Calculated properties

Cd3Se2Te [Cmc2_1] / DFT-PBE / formation energy per atom: -0.55 eV/atom
BrClN2Zr2 [R3m], two-dimensional crystal, 1 layer thick / PBE+D3(BJ) / calculated E_g: 1.79 eV
Mg2PtSi [P6_3/mmc] / DFT (LDA) / unit-cell edge length a: 4.245 Å / c-axis length: 8.397 Å / ρ_calc: 6.887 g/cm^3 / mean NN distance: 2.625 Å / minimum distance between any two atoms: 2.451 Å [measured: a = 4.254, c = 8.542 Å (ordered Na3As type)]
O6Se2Si [P2_1/c], (0 1 0) facet, 6.5-Å-thick slab / DFT (LDA) / electron affinity χ: 4.81 eV
D03 LaMg3, (1 1 0) facet, 7.9-Å-thick slab / DFT-PBEsol / E_vac − E_F: 3.61 eV
S8Sn3Zr [P2/m], two-dimensional crystal, 1 layer thick / HSE06@PBE / calculated E_g: 1.76 eV
Cd2Hg3Te6Zn [P1] / Stillinger-Weber (force field) / speed of sound (shear waves, polycrystal): 1.568 km/s / Debye temperature from elastic constants: 163.4 K
NiO12Ti3Y4 [P-1] / DFT-PBE (remark: not the ground state) / formation energy per atom: -3.05 eV/atom
Co2NiSi6 [I4/mmm], (1 0 0) facet, 3.8-Å-thick slab / r2SCAN+rVV10 / E_vac − E_F: 4.84 eV
GeSi5N8 [R-3m], C substituting for N (next to 4 Si), 12.5% C / rSCAN / net magnetic moment of the simulation cell (spin only): 0.994 μB / maximum atom-resolved spin moment: 0.342 μB
Ga2S2Se [Imm2] / DFT (LDA) (remark: doubtful: it includes the strain energy of another functional's geometry) / formation energy per atom: -0.68 eV/atom
Mo4Se3Te5 [Pm], P(Te) defect (site 2 of 5), 10% P doping / rev-vdW-DF2 / DOS near E_F (about ±0.4 eV): 0.363 states/eV per atom
alpha-platinum dioxide [P-3m1] / SevenNet-l3i5+D3(BJ) (machine-learned potential) / volume per atom: 11.9 Å3/atom
AlGa4InN6 [Cm], neutral V(Ga) defect (site 4 of 4), 36 atoms per supercell / DFT-PBEsol (remark: doubtful: the moment doesn't fit the electron count, so bands are partly filled on this k-mesh) / net magnetic moment of the simulation cell (spin only): 2.677 μB / maximum atom-resolved spin moment: 0.233 μB
cubic indium phosphide [F-43m] / DFT-PBE / polycrystalline P-wave velocity: 4.716 km/s / speed of sound (shear waves, polycrystal): 2.615 km/s / Debye temperature from elastic constants: 291.0 K [measured: longitudinal speed of sound = 5.13 km/s (zincblende, 300 K), transverse speed of sound = 3.1 km/s, Debye temperature = 321 K (zincblende, 0 K)]
Co [Fd-3m], Rh substituting for Co (16-fold site), 1 in 24 / DFT-PBEsol / substitutional energy: -0.27 eV
rock-salt magnesium sulfide, (0 0 1) facet, 15.7-Å-thick slab / DFT-PBEsol / ionization potential (IP): 5.53 eV
MgMnGe [P4/nmm], (100) surface, 9.7 Å film / vdW-DF-C09 / DOS near E_F (about ±0.2 eV): 0.771 states/eV per atom / spin polarization ratio near the Fermi energy: -15.75 % / maximum atom-resolved spin moment: 3.122 μB
Al2C3Zr5 [C2/m], neutral V(C) defect (site 1 of 2), 30 atoms per supercell / DFT-r2SCAN / mean radial displacement of the defect's first coordination shell (positive outward): 0.079 Å / largest displacement of a host atom: 0.082 Å
NiAs-type chromium antimonide [P6_3/mmc], (11-20) facet, 6.0-Å-thick slab / DFT-r2SCAN (remark: doubtful: it includes the strain energy of another functional's geometry) / surface energy: 1.11 J/m²
rhombohedral Bi2Se3 [R-3m], sheet, 1 layer / DFT (LDA) / electron affinity χ: 5.15 eV
Ge2O8SiSn [P-1] / SevenNet-0 (machine-learned potential) / formation energy per atom: -1.85 eV/atom
Hf3SSe2Te3 [P3m1], Cl(Te) defect (site 2 of 3), 8.33% Cl doping / r2SCAN+D3(BJ) / unit-cell edge length a: 3.807 Å / c-axis length: 19.36 Å / average distance from the dopant site to its 3 nearest neighbors: 2.643 Å / ΔV/V (per-atom volumes): -0.963 %
In2ClBr [Amm2] / vdW-DF-cx / conduction-band effective mass: 0.24 mₑ
Zn2Cd2SSeTe2 [Pmm2] / Stillinger-Weber (force field) / bulk modulus: 61 GPa
Pb6SSe2Te3 [C2/m] / PET-OMat-S (machine-learned potential) / bulk modulus: 44 GPa
CoPd [R-3m], (11-20) surface, 8.0 Å film / WC / DOS near E_F (about ±0.2 eV): 1.263 states/eV per atom / spin polarization ratio near the Fermi energy: -75.08 % / maximum atom-resolved spin moment: 2.068 μB
B2CoFe3 [Fmm2], neutral Co(Fe) defect (next to 4 B, 4 Co and 7 Fe), 36 atoms per supercell / DFT-PBE / mean radial displacement of the defect's first coordination shell (positive outward): -0.001 Å / largest displacement of a host atom: 0.010 Å
Cd3HgSeTe3 [R3m] / Stillinger-Weber (force field) / bulk modulus: 45 GPa
Bi2O2Te (bismuth oxytelluride) [I4/mmm], (1 0 1) facet, 7.7-Å-thick slab / PBE+D4 / surface energy: 0.72 J/m²
GeS4Si [I-4], neutral Si(S) defect, 30 atoms per supercell / DFT-PBE / mean radial displacement of the defect's first coordination shell (positive outward): -0.141 Å / largest displacement of a host atom: 0.786 Å
Cl4MgZn [C2/m], Bi(Mg) defect, at +1.6% equibiaxial strain parallel to the (100) plane ({0001} in the hexagonal setting), 1 of every 6 replaced / PBE+D3(BJ) / unit-cell edge length a: 11.93 Å / lattice constant b: 3.647 Å / c-axis length: 6.310 Å / average distance from the dopant site to its 6 nearest neighbors: 2.845 Å / ΔV/V (per-atom volumes): 1.310 %